NaBiF6 (space group R-3) by r2SCAN meta-GGA (remark: without LO-TO splitting) → maximum zone-center phonon frequency (no LO-TO splitting) 563 cm^-1
PbS2 (space group Pa-3) by r2SCAN+rVV10 (remark: has imaginary modes; without LO-TO splitting) → maximum zone-center phonon frequency (no LO-TO splitting) 489 cm^-1
Bi2ScO4Cl (space group P4/mmm) by r2SCAN meta-GGA (remark: has imaginary modes; without LO-TO splitting) → maximum zone-center phonon frequency (no LO-TO splitting) 578 cm^-1
SrCa3Cu2O6 (space group Cm) by r2SCAN meta-GGA (remark: without LO-TO splitting) → maximum zone-center phonon frequency (no LO-TO splitting) 631 cm^-1
Y3NbO7 (space group P-1) by r2SCAN meta-GGA (remark: without LO-TO splitting) → maximum zone-center phonon frequency (no LO-TO splitting) 867 cm^-1
CsBrF4 (space group Immm) by r2SCAN meta-GGA (remark: without LO-TO splitting) → maximum zone-center phonon frequency (no LO-TO splitting) 513 cm^-1
GeSi2As4 (space group I-42m) by r2SCAN meta-GGA (remark: without LO-TO splitting) → maximum zone-center phonon frequency (no LO-TO splitting) 427 cm^-1
PKU-5 (Al4B6O15) by r2SCAN meta-GGA (remark: without LO-TO splitting) → maximum zone-center phonon frequency (no LO-TO splitting) 1420 cm^-1
SrUO4 (space group R-3m) by r2SCAN meta-GGA (remark: without LO-TO splitting) → maximum zone-center phonon frequency (no LO-TO splitting) 688 cm^-1
RhO(OH) (space group Pmn21) by r2SCAN meta-GGA (remark: without LO-TO splitting) → maximum zone-center phonon frequency (no LO-TO splitting) 2000 cm^-1
Sb2S3 (space group P-1) by r2SCAN+rVV10 (remark: without LO-TO splitting) → maximum zone-center phonon frequency (no LO-TO splitting) 350 cm^-1
FeScIn2O6 (space group R3) by r2SCAN+U (remark: without LO-TO splitting) → maximum zone-center phonon frequency (no LO-TO splitting) 640 cm^-1
Y2CoGeO6 (space group P21/c) by r2SCAN+U (remark: without LO-TO splitting) → maximum zone-center phonon frequency (no LO-TO splitting) 678 cm^-1
Pd3In (space group Pm-3m) by r2SCAN meta-GGA (remark: without LO-TO splitting) → maximum zone-center phonon frequency (no LO-TO splitting) 196 cm^-1
Ca2Si (space group Fm-3m) by r2SCAN meta-GGA (remark: without LO-TO splitting) → maximum zone-center phonon frequency (no LO-TO splitting) 227 cm^-1
SrCoWO6 (space group C2) by r2SCAN+U (remark: has imaginary modes; without LO-TO splitting) → maximum zone-center phonon frequency (no LO-TO splitting) 803 cm^-1
CsSmS2 (space group R-3m) by r2SCAN+rVV10 (remark: without LO-TO splitting) → maximum zone-center phonon frequency (no LO-TO splitting) 270 cm^-1
SnVF4 (space group C2/c) by r2SCAN+U (remark: has imaginary modes; without LO-TO splitting) → maximum zone-center phonon frequency (no LO-TO splitting) 426 cm^-1
Ag6AlF12 (space group R-3) by r2SCAN meta-GGA (remark: without LO-TO splitting) → maximum zone-center phonon frequency (no LO-TO splitting) 553 cm^-1
MgRuSbO6 (space group P42nm) by r2SCAN meta-GGA (remark: without LO-TO splitting) → maximum zone-center phonon frequency (no LO-TO splitting) 791 cm^-1
ZrMn6Ge6 (space group P6/mmm) by r2SCAN meta-GGA (remark: without LO-TO splitting) → maximum zone-center phonon frequency (no LO-TO splitting) 354 cm^-1
CaFeF4 (space group C2/c) by r2SCAN+U (remark: without LO-TO splitting) → maximum zone-center phonon frequency (no LO-TO splitting) 469 cm^-1
SrCa5Se6 (space group C2/m) by r2SCAN+rVV10 (remark: without LO-TO splitting) → maximum zone-center phonon frequency (no LO-TO splitting) 248 cm^-1
ScVO3 (space group Pnma) by r2SCAN+U (remark: without LO-TO splitting) → maximum zone-center phonon frequency (no LO-TO splitting) 685 cm^-1
Ag4RhF7 (space group F-43m) by r2SCAN meta-GGA (remark: has imaginary modes; without LO-TO splitting) → maximum zone-center phonon frequency (no LO-TO splitting) 539 cm^-1
GaCr3S5 (space group P1) by r2SCAN meta-GGA (remark: has imaginary modes; without LO-TO splitting) → maximum zone-center phonon frequency (no LO-TO splitting) 384 cm^-1
Cu5MnF12 (space group C2/m) by PBEsol+U (remark: without LO-TO splitting) → maximum zone-center phonon frequency (no LO-TO splitting) 530 cm^-1
SrCaO2 (space group R-3m) by r2SCAN meta-GGA (remark: without LO-TO splitting) → maximum zone-center phonon frequency (no LO-TO splitting) 457 cm^-1
In4GeS4 (space group Pa-3) by r2SCAN meta-GGA (remark: without LO-TO splitting) → maximum zone-center phonon frequency (no LO-TO splitting) 327 cm^-1
BaSi(PO4)2 (space group C2/m) by r2SCAN meta-GGA (remark: without LO-TO splitting) → maximum zone-center phonon frequency (no LO-TO splitting) 1214 cm^-1
K2C6O4Br2·2H2O (space group P21/c) by r2SCAN+rVV10 (remark: without LO-TO splitting) → maximum zone-center phonon frequency (no LO-TO splitting) 3684 cm^-1
Ba4Te3Se (space group Cmmm) by r2SCAN+rVV10 (remark: without LO-TO splitting) → maximum zone-center phonon frequency (no LO-TO splitting) 124 cm^-1